Computed values

RuOs3Al4Si2 (Amm2, orthorhombic); r2SCAN; cell volume per atom 13.3 Å³ per atom
Dy4HgS2 (Cmcm); r2SCAN; cell volume per atom 24.4 Å³ per atom
CaFe3Ga2 (P6/mmm, hexagonal); r2SCAN; cell volume per atom 15.8 Å³ per atom
RbCuTe (Cmcm); r2SCAN; cell volume per atom 36.7 Å³ per atom
PrPdGa2 (Cmcm, orthorhombic); r2SCAN; cell volume per atom 19.7 Å³ per atom
Mg2VO3 (Immm, orthorhombic); r2SCAN+U; cell volume per atom 9.6 Å³ per atom
Fe2AlV3O12 (Cmcm, orthorhombic); r2SCAN+U; cell volume per atom 11.5 Å³ per atom
Sc3Zr2ZnSb3 (P63/mcm, hexagonal); r2SCAN+rVV10; cell volume per atom 20.9 Å³ per atom